First-principles data

Q: What does HSE06 give for a (001) thin film of AuAg<sub>4</sub> (parent-cubic {100} orientation, thickness of about 10 Å, with replacement of the outermost silver by copper)?
A: The work function Φ is 3.99 eV.

Q: What does SOGGA give for cubic La<sub>3</sub>CSb [Pm-3m]?
A: The density of states within about 0.4 eV of the Fermi energy is 0.708 states/eV per atom, the G<sub>VRH</sub> is 42.28 GPa, the Hill-averaged Young's modulus is 105.6 GPa, the elastic stiffness coefficient c<sub>11</sub> is 144.0 GPa, the elastic stiffness coefficient c<sub>12</sub> is 33.09 GPa and the elastic stiffness coefficient c<sub>44</sub> is 35.23 GPa.

Q: What does r2SCAN give for Cu substituting for Zn (site 1 of 2) in CdZn4O5 [I-4m2] (1 in 20)?
A: The cell parameter a is 3.298 Å, the lattice parameter c is 23.12 Å, the ⟨d<sub>NN</sub>⟩ (dopant site, 4-fold coordination) is 1.971 Å and the ΔV<sub>atom</sub>/V<sub>atom</sub> is -0.119 %.

Q: What does SOGGA give for a (0001)-oriented surface of trigonal Co<sub>2</sub>Ni<sub>3</sub>Cu [P-3m1] (18.2 Å thick layer)?
A: The calculated band gap is 0.00 eV.

Task: estimate the PBEsol+DMFT result for the (10-10) surface of TiMn2O6 [P-31m] (16.5 Å film) (remark: not the ground state).
Answer: maximum PM-phase persistent d-shell moment 2.893 μB and largest instantaneous d-shell magnetic moment 3.103 μB

Q: What does HSE06 give for a (110)-oriented surface of tetragonal Ta<sub>2</sub>W<sub>3</sub> [P4/mmm] (9.0 Å thick layer)?
A: The calculated band gap is 0.00 eV.

Task: estimate the r2SCAN result for a (110)-oriented surface of tetragonal Ca<sub>4</sub>FeO<sub>5</sub> [I4/m] (10.4 Å thick layer).
Answer: density of states within about 0.2 eV of the Fermi energy 0.146 states/eV per atom and spin polarisation of the electronic states near the Fermi level -56.19 %

Task: estimate the HISS+SOC result for a sheet of Bi5SbSe3Te6 (remark: doubtful).
Answer: valence band maximum below the vacuum level 5.87 eV

Q: What does vdW-DF2 give for tetragonal MgYScPd<sub>3</sub> [I4/mmm]?
A: The average volume per atom is 20.0 Å³ per atom.

Task: estimate the PBEsol result for palladium-site silicon (SiPd) in δ-Pd<sub>2</sub>Al<sub>3</sub> (1 of 18 replaced).
Answer: substitution energy E<sub>sub</sub> 2.38 eV

Task: estimate the r2SCAN result for a (11-20)-oriented surface of hexagonal CoPdNi<sub>2</sub> [P-6m2] (7.7 Å thick layer).
Answer: work function Φ 4.45 eV

Q: What does r²SCAN+D3(BJ)+SOC give for a (100)-oriented surface of tetragonal SrCaSb [I4/mmm] (4.8 Å thick layer)?
A: The valence band maximum below the vacuum level is 2.56 eV.

Q: What does PBEsol give for the (001) surface of Mg2LaPd [Cmcm] (12.4 Å film)?
A: The work function Φ is 3.29 eV.

Q: What does PBEsol give for rhodium-site antimony (SbRh) in L12 TaRh<sub>3</sub> (1 of 24 replaced)?
A: The density of states within about 0.4 eV of the Fermi energy is 0.521 states/eV per atom.

Task: estimate the PBEsol result for the (11-20) surface of CaAu2AgAl2 [P-3m1] (8.9 Å film).
Answer: density of states within about 0.2 eV of the Fermi energy 0.398 states/eV per atom

Task: estimate the vdW-DF2 result for nitrogen-site fluorine (FN) in cubic Ti<sub>4</sub>N [Pm-3m] (25% F doping).
Answer: density of states within about 0.4 eV of the Fermi energy 0.975 states/eV per atom

Q: What does r2SCAN give for a (001)-oriented surface of orthorhombic Fe<sub>5</sub>Al<sub>6</sub> [Immm] (5.9 Å thick layer) (remark: doubtful)?
A: The work function Φ is 4.71 eV.

Task: estimate the HSE06 result for a (10-10)-oriented surface of hexagonal MnFeAs [P-62m] (5.4 Å thick layer).
Answer: work function Φ 4.12 eV

Q: What does r²SCAN+SOC give for I substituting for Te (site 2 of 2) in Sc4GeTe3 [Cmmm] (1 in 12) (remark: doubtful: it includes the strain energy of another functional's geometry)?
A: The substitution energy E<sub>sub</sub> is 1.21 eV.

Task: estimate the HSE06 result for a (110)-oriented surface of tetragonal Ta<sub>3</sub>Ni<sub>2</sub> [I4/mmm] (8.9 Å thick layer).
Answer: work function Φ 4.68 eV

Q: What does WC give for a (110)-oriented surface of tetragonal Y<sub>2</sub>CoAl [P4/mmm] (4.8 Å thick layer)?
A: The work function Φ is 2.27 eV.

Q: What does MEAM (force field) give for a (110)-oriented surface of tetragonal Pt<sub>3</sub>Cu<sub>2</sub> [P4/m] (4.3 Å thick layer)?
A: The specific surface energy is 1.91 J/m^2.

Q: What does r2SCAN give for a neutral vacancy on the silicon sublattice (v<sub>Si</sub>) (site 3 of 6) in rhombohedral V<sub>2</sub>Co<sub>3</sub>NiSi<sub>6</sub> [R3m] (36-site supercell)?
A: The density of states within about 0.4 eV of the Fermi energy is 0.446 states/eV per atom.

Q: What does Stillinger-Weber (force field) give for CdHgZnS3 [P21] (remark: without LO-TO splitting)?
A: The top zone-centre optical mode is 441 cm-1.

Task: estimate the PBEsol+SOC result for tetragonal NpNi<sub>2</sub>Ge<sub>2</sub> [I4/mmm] (remark: not the ground state; doubtful).
Answer: magnetic moment per atom 0.01 μB/atom

Q: What does r2SCAN give for monoclinic Nb<sub>6</sub>CP<sub>2</sub> [C2/m]?
A: The cell parameter a is 10.44 Å, the unit-cell parameter b is 3.349 Å, the lattice parameter c is 7.826 Å, the mass density is 7.669 g/cm3, the mean NN distance is 2.350 Å and the β (conventional cell) is 91.31 °.

Q: What does PBEsol give for a neutral vacancy on the gold sublattice (VAu) (site 1 of 3) in tetragonal Sr<sub>2</sub>Au<sub>4</sub>InSi<sub>3</sub> [P-4m2] (30-site supercell)?
A: The density of states within about 0.4 eV of the Fermi energy is 0.404 states/eV per atom.

Q: What does HISS give for monoclinic Mn<sub>3</sub>Al<sub>9</sub>Ga [Cc] (long dopant–dopant distance)?
A: The density of states within about 0.4 eV of the Fermi energy is 0.302 states/eV per atom, the spin polarisation of the electronic states near the Fermi level is -2.66 %, the total magnetization of the cell is 17.36 μB and the largest local spin magnetic moment μ<sub>spin</sub> is 3.389 μB.

Q: What does revTPSS give for a neutral vacancy on the tantalum sublattice (VTa) (site 1 of 3) in monoclinic Ta<sub>6</sub>MoC<sub>7</sub> [C2/m] (42-atom supercell, referenced to the pure elements) (remark: doubtful: it includes the strain energy of another functional's geometry)?
A: The E<sub>f</sub> is 4.14 eV.

Task: estimate the HISS result for sulfur-site tellurium (TeS) in hexagonal Y<sub>4</sub>SnN<sub>2</sub>S [P-6m2] (1 of 4 replaced).
Answer: density of states within about 0.4 eV of the Fermi energy 0.283 states/eV per atom

Task: estimate the HSE06 result for a (110)-oriented surface of monoclinic Sr<sub>2</sub>In<sub>3</sub>Bi<sub>2</sub> [C2/m] (4.7 Å thick layer).
Answer: work function Φ 3.16 eV

Task: estimate the r2SCAN result for a neutral vacancy on the oxygen sublattice (VO) in uraninite (urania) (24-atom cell, O-rich growth conditions).
Answer: E<sub>f</sub> 6.31 eV